Computed values

* HfZrO4 (P21/m), neutral Hf vacancy, 24-atom cell: DFT-PBEsol mean outward shift of the defect site's first shell of neighbours 0.224 Å, largest shift of a host atom 0.285 Å
* ScAl2As3 (P-6m2), neutral As vacancy (next to 6 Al), 24-atom cell: DFT-PBEsol mean outward shift of the defect site's first shell of neighbours 0.110 Å, largest shift of a host atom 0.110 Å
* ordered In0.5Ga0.5AlO3 (R3), neutral O vacancy defect (Vac_O) (3-fold site), periodic cell with 40 atoms: DFT-PBEsol mean outward shift of the defect site's first shell of neighbours -0.046 Å, largest shift of a host atom 0.431 Å
* ordered In0.5GaAl0.5O3 (R3), neutral Al vacancy defect (Vac_Al), periodic cell with 40 atoms: DFT-PBE mean outward shift of the defect site's first shell of neighbours 0.214 Å, largest shift of a host atom 0.249 Å
* reidite (zirconium silicate), neutral Zr vacancy defect (Vac_Zr), periodic cell with 24 atoms: DFT (r2SCAN) mean outward shift of the defect site's first shell of neighbours 0.209 Å, largest shift of a host atom 0.590 Å
* FeGa2Se4 (P-42m), neutral Se vacancy defect (Vac_Se), periodic cell with 28 atoms: DFT-PBE mean outward shift of the defect site's first shell of neighbours -0.492 Å, largest shift of a host atom 0.565 Å
* TiMoS2Se2 (P3m1), neutral S-on-Se antisite defect (S_Se) (next to 3 Ti), periodic cell with 24 atoms: r2SCAN+rVV10 mean outward shift of the defect site's first shell of neighbours -0.034 Å, largest shift of a host atom 0.036 Å
* MgAlInTiN4 (P3m1), neutral N vacancy defect (Vac_N) (next to 1 Al, 1 In and 3 Mg), periodic cell with 32 atoms: DFT-PBEsol mean outward shift of the defect site's first shell of neighbours 0.052 Å, largest shift of a host atom 0.556 Å